GeSi<sub>3</sub> in P-4m2, #115, strontium replacing germanium (Sr<sub>Ge</sub>), alloy with ordered site occupancies by DD-RSH-CAM (remark: this method missed its lab check on levels) → zero-phonon line energy E<sub>ZPL</sub> for capture of a hole by the defect with charge -1 0.50 eV, lattice reorganization energy λ (h⁺ capture, initial q = -1) 0.06 eV, emission maximum assuming radiative hole capture by a center of charge -1 0.44 eV, photoluminescence linewidth at 300 K for recombination of a valence-band hole with the defect in charge state -1 0.13 eV
Si2CN4 in Aea2, interstitial Zn by r2SCAN with HSE06 band edges (remark: a lower state may be missing) → zero-phonon transition energy for electron capture by the q = +2 defect 2.95 eV, relaxation energy for electron capture in charge state +2 1.32 eV, ⟨ħω⟩ (e⁻ capture, initial q = +2) 69 meV, classical barrier for nonradiative electron capture in the +2 charge state 0.51 eV, emission linewidth at 300 K for electron capture by the +2 charge state 0.76 eV
ZnInGaO<sub>4</sub> in R3m, #160, potassium replacing gallium (K<sub>Ga</sub>) by r2SCAN with HSE06 band edges + a polaron self-interaction correction → zero-phonon transition energy for electron capture by the q = -1 defect 1.33 eV, relaxation energy for electron capture in charge state -1 1.06 eV, ⟨ħω⟩ (e⁻ capture, initial q = -1) 41 meV, lower bound to the Huang-Rhys S factor for electron capture at a centre in charge state -1 26.0, classical barrier for nonradiative electron capture in the -1 charge state 0.02 eV
YAl<sub>3</sub>N<sub>4</sub> in Cm, #8, ruthenium replacing aluminum (Ru<sub>Al</sub>), chemically ordered alloy, 2a site, 4 N neighbors, mean bond length 1.95 Å by r2SCAN with HSE06 band edges → zero-phonon line energy E<sub>ZPL</sub> for capture of a hole by the defect with charge 0 2.02 eV, lattice reorganization energy λ (h⁺ capture, initial q = 0) 0.70 eV, average phonon energy ⟨ħω⟩ for hole trapping at a defect of charge 0 63 meV, lower bound on the HR factor for hole capture at charge 0 11.0, classical activation energy for non-radiative capture of a hole by the defect with charge 0 0.63 eV, photoluminescence linewidth at 300 K for recombination of a valence-band hole with the defect in charge state 0 0.54 eV
anatase TiO2 in I41/amd, interstitial Pt by HSE (remark: a lower state may be missing; an unsure finite-size correction; the carriers may be the host's own; a charge may not be stable; this method missed its lab check on levels) → zero-phonon transition energy for electron capture by the q = +5 defect 3.36 eV, relaxation energy for electron capture in charge state +5 0.83 eV, ⟨ħω⟩ (e⁻ capture, initial q = +5) 80 meV, lower bound to the Huang-Rhys S factor for electron capture at a centre in charge state +5 10.4, classical barrier for nonradiative electron capture in the +5 charge state 1.92 eV, emission peak energy for radiative electron capture in charge state +5 2.53 eV
C in Fd-3m, Fe on C's site by HSE (remark: this method missed its lab check on levels) → zero-phonon line energy E<sub>ZPL</sub> for capture of a hole by the defect with charge -1 3.99 eV, lattice reorganization energy λ (h⁺ capture, initial q = -1) 0.31 eV, average phonon energy ⟨ħω⟩ for hole trapping at a defect of charge -1 96 meV, lower bound on the HR factor for hole capture at charge -1 3.3, classical activation energy for non-radiative capture of a hole by the defect with charge -1 10.82 eV, emission maximum assuming radiative hole capture by a center of charge -1 3.68 eV
orthorhombic Sb<sub>2</sub>Se<sub>3</sub> in Pnma, #62, gallium replacing antimony (Ga<sub>Sb</sub>), substitutional on Wyckoff letter c (multiplicity 4), selenium coordination number 5, mean neighbour distance 2.84 Å by r2SCAN+rVV10 with HSE06 band edges (remark: a lower state may be missing) → zero-phonon line energy E<sub>ZPL</sub> for capture of a hole by the defect with charge -2 0.96 eV, lattice reorganization energy λ (h⁺ capture, initial q = -2) 0.55 eV, average phonon energy ⟨ħω⟩ for hole trapping at a defect of charge -2 12 meV, lower bound on the HR factor for hole capture at charge -2 46.8, classical activation energy for non-radiative capture of a hole by the defect with charge -2 0.08 eV, photoluminescence linewidth at 300 K for recombination of a valence-band hole with the defect in charge state -2 0.40 eV
rhombohedral AlF<sub>3</sub>, interstitial molybdenum (Mo<sub>i</sub>) by HSE (remark: a lower state may be missing; this method missed its lab check on levels) → zero-phonon line energy E<sub>ZPL</sub> for capture of a hole by the defect with charge +1 6.34 eV, lattice reorganization energy λ (h⁺ capture, initial q = +1) 1.47 eV, average phonon energy ⟨ħω⟩ for hole trapping at a defect of charge +1 74 meV, lower bound on the HR factor for hole capture at charge +1 19.9, classical activation energy for non-radiative capture of a hole by the defect with charge +1 4.05 eV, emission maximum assuming radiative hole capture by a center of charge +1 4.87 eV
2H-WSe<sub>2</sub>, beryllium replacing tungsten (Be<sub>W</sub>) by r2SCAN+rVV10 with HSE06 band edges (remark: a lower state may be missing) → zero-phonon line energy E<sub>ZPL</sub> for capture of a hole by the defect with charge -2 0.97 eV
sinoite (Si<sub>2</sub>ON<sub>2</sub>), arsenic replacing nitrogen (As<sub>N</sub>) by r2SCAN with HSE06 band edges → zero-phonon line energy E<sub>ZPL</sub> for capture of a hole by the defect with charge -2 5.10 eV, lattice reorganization energy λ (h⁺ capture, initial q = -2) 2.20 eV, photoluminescence linewidth at 300 K for recombination of a valence-band hole with the defect in charge state -2 0.85 eV
ferroelectric LiNbO<sub>3</sub>, cerium replacing lithium (Ce<sub>Li</sub>) by DD-RSH-CAM (remark: not checked against measurements) → zero-phonon line energy E<sub>ZPL</sub> for capture of a hole by the defect with charge +2 3.75 eV, lattice reorganization energy λ (h⁺ capture, initial q = +2) 1.23 eV, average phonon energy ⟨ħω⟩ for hole trapping at a defect of charge +2 71 meV, lower bound on the HR factor for hole capture at charge +2 17.2, classical activation energy for non-radiative capture of a hole by the defect with charge +2 1.30 eV, emission maximum assuming radiative hole capture by a center of charge +2 2.52 eV
m-HfO<sub>2</sub>, cerium replacing hafnium (Ce<sub>Hf</sub>) by HSE (remark: not checked against measurements) → zero-phonon line energy E<sub>ZPL</sub> for capture of a hole by the defect with charge -1 3.61 eV, lattice reorganization energy λ (h⁺ capture, initial q = -1) 1.00 eV, average phonon energy ⟨ħω⟩ for hole trapping at a defect of charge -1 78 meV, lower bound on the HR factor for hole capture at charge -1 12.9, classical activation energy for non-radiative capture of a hole by the defect with charge -1 1.71 eV, emission maximum assuming radiative hole capture by a center of charge -1 2.61 eV
2H-WS<sub>2</sub>, boron replacing tungsten (B<sub>W</sub>) by r2SCAN+rVV10 with HSE06 band edges (remark: this method missed its lab check on levels) → zero-phonon transition energy for electron capture by the q = 0 defect 1.13 eV, relaxation energy for electron capture in charge state 0 0.04 eV, emission linewidth at 300 K for electron capture by the 0 charge state 0.11 eV
wurtzite AlN in P6<sub>3</sub>mc, #186, cerium replacing aluminum (Ce<sub>Al</sub>) by r2SCAN with HSE06 band edges (remark: not checked against measurements) → zero-phonon line energy E<sub>ZPL</sub> for capture of a hole by the defect with charge 0 2.94 eV, lattice reorganization energy λ (h⁺ capture, initial q = 0) 0.57 eV, average phonon energy ⟨ħω⟩ for hole trapping at a defect of charge 0 82 meV, lower bound on the HR factor for hole capture at charge 0 7.0, classical activation energy for non-radiative capture of a hole by the defect with charge 0 2.45 eV, photoluminescence linewidth at 300 K for recombination of a valence-band hole with the defect in charge state 0 0.53 eV
rutile SnO<sub>2</sub> in P4<sub>2</sub>/mnm, #136, interstitial platinum (Pt<sub>i</sub>) by r2SCAN with HSE06 band edges (remark: a lower state may be missing; an unsure finite-size correction; a charge may not be stable) → zero-phonon line energy E<sub>ZPL</sub> for capture of a hole by the defect with charge +3 1.51 eV, lattice reorganization energy λ (h⁺ capture, initial q = +3) 1.48 eV, average phonon energy ⟨ħω⟩ for hole trapping at a defect of charge +3 46 meV, lower bound on the HR factor for hole capture at charge +3 32.0, classical activation energy for non-radiative capture of a hole by the defect with charge +3 0.00 eV
zinc-blende InP, palladium replacing indium (Pd<sub>In</sub>) by HSE → zero-phonon transition energy for electron capture by the q = 0 defect 0.86 eV, relaxation energy for electron capture in charge state 0 0.15 eV, ⟨ħω⟩ (e⁻ capture, initial q = 0) 31 meV, lower bound to the Huang-Rhys S factor for electron capture at a centre in charge state 0 4.7, classical barrier for nonradiative electron capture in the 0 charge state 0.87 eV, emission peak energy for radiative electron capture in charge state 0 0.71 eV